We ran PBEsol ΔSCF on r2SCAN geometries on N on O's site next to a vacancy of O in rutile GeO2 (P42/mnm) (charge +1, atom: O with 3 Ge at 1.76 to 1.87 Å, 3.9 Å from the defect) (remark: such values missed their lab check) and found that its core-level O 1s binding-energy shift (relative to the perfect crystal) is 0.94 eV.

When an O atom (neighbours Ga at 1.78 Å (which has 4 O), In at 2.07 Å (6 O), In at 2.36 Å (6 O); 2.98 Å from the defect) at an O vacancy holding two H (charge 0; as two H on metals; the missing O was bonded to 2 In and 1 Zn; nearest metals In at 2.0 Å, In at 2.4 Å, Zn at 3.2 Å, Ga at 3.3 Å and Ga at 3.6 Å) in amorphous InGaZnO4 is calculated with HSE06 ΔSCF on r2SCAN geometries (remark: not checked against measurements; a learned potential made the glass), the core-level O 1s binding-energy shift (relative to its element's mean in the defect-free film) is -0.44 eV.

When an O atom (in C2H3O2; bonded to C, and to Mg of the surface; accepting an H bond from O; one of 2 alike) of reacted acetic acid (split into C2H3O2 (on Mg) and H (on O)) on pristine MgO(100) (adsorbed at a surface density of 0.71 × 10¹⁴ per cm²) is calculated with PBEsol ΔSCF on r2SCAN+rVV10 geometries (remark: not checked against measurements; other products may be lower), the core-level O 1s binding-energy shift (relative to O bonded to C in gaseous AcOH) is -2.12 eV.

We ran HSE06 ΔSCF on r2SCAN geometries on an O atom (neighbours Ga at 1.80 Å (which has 4 O), In at 2.04 Å (5 O), In at 2.29 Å (6 O); 2.56 Å from the defect) at an O vacancy holding one H (charge -1; as H on metal; the missing O was bonded to 3 In; nearest metals In at 1.7 Å, In at 2.1 Å, In at 2.3 Å, Ga at 3.0 Å and Zn at 3.1 Å) in amorphous In-Ga-Zn oxide (In:Ga:Zn = 4:2:3) (remark: not checked against measurements; a learned potential made the glass; it may ionize in a larger cell; metals trap two of the electrons, and in HSE06 such forms are almost never as stable as charge +1; without the cell's charged background, about 0.2 eV higher per unit of positive charge) and found that its core-level O 1s binding-energy shift (relative to its element's mean in the defect-free film) is -0.25 eV.